First-principles data

With a dielectric-dependent hybrid+SOC, we obtain for SrZrO3/Ba0.5Sr0.5Zr0.25Hf0.75O3 on SrZrO3(001) a hole barrier from the first layer into the second of -0.050 eV, a calculated first layer's gap of 5.925 eV and a calculated second layer's gap of 5.857 eV. With a dielectric-dependent hybrid+SOC, we obtain for the Ca0.5Pb0.5Zr0.25Ge0.75O3/AgNbO3 heterojunction (substrate: Ca0.5Pb0.5Zr0.25Ge0.75O3(001)) a hole barrier from the first layer into the second of 0.070 eV, a calculated first layer's gap of 3.628 eV and a calculated second layer's gap of 2.027 eV. With a dielectric-dependent hybrid+SOC, we obtain for the Bi0.5La0.5ScO3/Sr0.5Ba0.5TiO3 heterojunction (substrate: Sr0.5Ba0.5TiO3(001)) a hole barrier from the first layer into the second of 0.686 eV, a calculated first layer's gap of 3.780 eV and a calculated second layer's gap of 3.286 eV. With HSE06+SOC, we obtain for the InP/ZnTe0.5625Se0.4375 heterojunction (substrate: InP(110)) a hole barrier from the first layer into the second of -0.109 eV, a calculated first layer's gap of 1.384 eV and a calculated second layer's gap of 1.887 eV. Calculations on In0.4375Ga0.5625P/Ge on GaAs(110) with HSE06+SOC yield a hole barrier from the first layer into the second of -1.002 eV, a calculated first layer's gap of 1.942 eV and a calculated second layer's gap of 0.711 eV. With a dielectric-dependent hybrid+SOC, we obtain for the β-Ga1.75Al0.25O3/β-Al1.25In0.5Ga0.25O3 heterojunction (substrate: β-Ga2O3(010)) (remark: this method failed a lab check: barrier for holes) a hole barrier from the first layer into the second of 0.166 eV. With HSE06+SOC, we obtain for the Ge/AlSb0.3125P0.6875 heterojunction (substrate: Ge(110)) a hole barrier from the first layer into the second of 0.870 eV, a calculated first layer's gap of 0.716 eV and a calculated second layer's gap of 1.405 eV. With a dielectric-dependent hybrid+SOC, we obtain for Ba0.5Pb0.5ZrO3/LaScO3 on LaScO3(001) a hole barrier from the first layer into the second of 0.525 eV, a calculated first layer's gap of 4.037 eV and a calculated second layer's gap of 6.168 eV. With a dielectric-dependent hybrid+SOC, we obtain for the β-Al1.5In0.25Ga0.25O3/β-Ga1.25Al0.75O3 heterojunction (substrate: β-Ga2O3(001)) (remark: this method failed a lab check: barrier for holes) a hole barrier from the first layer into the second of -0.256 eV. Calculations on the PbGeO3/CaTi0.5Sn0.5O3 heterojunction (substrate: NaSbO3(001)) with a dielectric-dependent hybrid+SOC yield a hole barrier from the first layer into the second of 1.219 eV, a calculated first layer's gap of 0.827 eV and a calculated second layer's gap of 5.443 eV. With HSE06+SOC, we obtain for the Hg0.0625Cd0.5Mg0.4375S0.125Se0.75Te0.125/In0.0625Ga0.9375As0.6875Sb0.3125 heterojunction (substrate: GaAs0.375Sb0.625(110)) a hole barrier from the first layer into the second of -1.262 eV, a calculated first layer's gap of 1.841 eV and a calculated second layer's gap of 0.392 eV. With a dielectric-dependent hybrid+SOC, we obtain for β-In0.5Ga1.5O3/β-Al0.25In0.5Ga1.25O3 on β-Al0.25In0.5Ga1.25O3(−201) (remark: this method failed a lab check: barrier for holes) a hole barrier from the first layer into the second of -0.056 eV. With a dielectric-dependent hybrid+SOC, we obtain for the LaIn0.5Sc0.5O3/BaSnO3 heterojunction (substrate: Ba0.5Pb0.5ZrO3(001)) a hole barrier from the first layer into the second of 0.446 eV, a calculated first layer's gap of 6.175 eV and a calculated second layer's gap of 2.824 eV. With HSE06+SOC, we obtain for CdS0.375Se0.625/In0.3125Ga0.6875P0.125Sb0.875 on InAs(110) a hole barrier from the first layer into the second of -1.649 eV, a calculated first layer's gap of 1.527 eV and a calculated second layer's gap of 0.426 eV. With a dielectric-dependent hybrid+SOC, we obtain for β-In0.25Ga1.75O3/β-Al0.25Ga1.75O3 on β-Al0.25Ga1.75O3(−201) (remark: this method failed a lab check: barrier for holes) a hole barrier from the first layer into the second of 0.160 eV. With a dielectric-dependent hybrid+SOC, we obtain for the β-Ga0.75Al1.25O3/β-Ga1.25Al0.75O3 heterojunction (substrate: β-Ga1.25Al0.75O3(001)) (remark: this method failed a lab check: barrier for holes) a hole barrier from the first layer into the second of -0.152 eV. Calculations on Al0.9375Ga0.0625N/Al0.0625Ga0.9375N on GaN(0001) with HSE06+SOC (remark: this method failed a lab check: barrier for holes) yield a hole barrier from the first layer into the second of -0.432 eV. With HSE06+SOC, we obtain for the Ge0.9375Si0.0625/Mg0.9375Cd0.0625S heterojunction (substrate: Ge(110)) a hole barrier from the first layer into the second of 3.074 eV, a calculated first layer's gap of 0.740 eV and a calculated second layer's gap of 4.264 eV. With a dielectric-dependent hybrid+SOC, we obtain for the Sr0.5Pb0.5Hf0.25Ti0.75O3/LaScO3 heterojunction (substrate: La0.5Y0.5Al0.25Sc0.75O3(001)) a hole barrier from the first layer into the second of 0.873 eV, a calculated first layer's gap of 2.645 eV and a calculated second layer's gap of 6.212 eV. With HSE06+SOC, we obtain for the AlSb0.125P0.875/Sn0.125Ge0.875 heterojunction (substrate: Ge(110)) a hole barrier from the first layer into the second of -1.469 eV, a calculated first layer's gap of 1.684 eV and a calculated second layer's gap of 0.266 eV. With a dielectric-dependent hybrid+SOC, we obtain for the KTaO3/Na0.5K0.5TaO3 heterojunction (substrate: PbTiO3(001)) a hole barrier from the first layer into the second of -0.011 eV, a calculated first layer's gap of 3.826 eV and a calculated second layer's gap of 3.955 eV. Calculations on the LaIn0.25Sc0.75O3/KNb0.5Ta0.5O3 heterojunction (substrate: KTa0.75Sb0.25O3(001)) with a dielectric-dependent hybrid+SOC yield a hole barrier from the first layer into the second of 0.121 eV, a calculated first layer's gap of 6.458 eV and a calculated second layer's gap of 3.304 eV. With a dielectric-dependent hybrid+SOC, we obtain for K0.5Na0.5SbO3/AgNbO3 on AgNbO3(001) a hole barrier from the first layer into the second of -1.310 eV, a calculated first layer's gap of 2.399 eV and a calculated second layer's gap of 2.263 eV. With HSE06+SOC, we obtain for the InAs0.625P0.25Sb0.125/Zn0.6875Hg0.3125Te heterojunction (substrate: GaSb(110)) a hole barrier from the first layer into the second of -0.136 eV, a calculated first layer's gap of 0.309 eV and a calculated second layer's gap of 1.123 eV. Calculations on Sr0.5Pb0.5Zr0.75Hf0.25O3/Ba0.5Ca0.5ZrO3 on Ba0.5Ca0.5ZrO3(001) with a dielectric-dependent hybrid+SOC yield a hole barrier from the first layer into the second of 1.293 eV, a calculated first layer's gap of 4.320 eV and a calculated second layer's gap of 5.555 eV. With HSE06+SOC, we obtain for the GaSb0.875As0.125/CdSe heterojunction (substrate: InAs(110)) a hole barrier from the first layer into the second of 1.415 eV, a calculated first layer's gap of 0.459 eV and a calculated second layer's gap of 1.382 eV. With a dielectric-dependent hybrid+SOC, we obtain for the KSb0.75Nb0.25O3/YLu0.75Ga0.25O3 heterojunction (substrate: LaScO3(001)) a hole barrier from the first layer into the second of -0.756 eV, a calculated first layer's gap of 2.636 eV and a calculated second layer's gap of 5.822 eV. Calculations on the ZnTe0.3125Se0.6875/Sn0.125Ge0.875 heterojunction (substrate: AlAs0.8125Sb0.1875(110)) with HSE06+SOC yield a hole barrier from the first layer into the second of -1.222 eV, a calculated first layer's gap of 1.869 eV and a calculated second layer's gap of 0.272 eV. Calculations on the Ge/Mg0.6875Hg0.3125S heterojunction (substrate: Ge(110)) with HSE06+SOC yield a hole barrier from the first layer into the second of 2.105 eV, a calculated first layer's gap of 0.716 eV and a calculated second layer's gap of 2.590 eV. Calculations on the β-Ga0.75Al1.25O3/β-AlGaO3 heterojunction (substrate: β-AlGaO3(−201)) with a dielectric-dependent hybrid+SOC (remark: this method failed a lab check: barrier for holes) yield a hole barrier from the first layer into the second of -0.098 eV. Calculations on the GaN/Ga0.625Al0.375N heterojunction (substrate: In0.3125Al0.6875N(10−10)) with HSE06+SOC (remark: this method failed a lab check: barrier for holes) yield a hole barrier from the first layer into the second of 0.215 eV. With a dielectric-dependent hybrid+SOC, we obtain for the β-In0.25Al0.75GaO3/β-AlGaO3 heterojunction (substrate: β-AlGaO3(−201)) (remark: this method failed a lab check: barrier for holes) a hole barrier from the first layer into the second of 0.315 eV.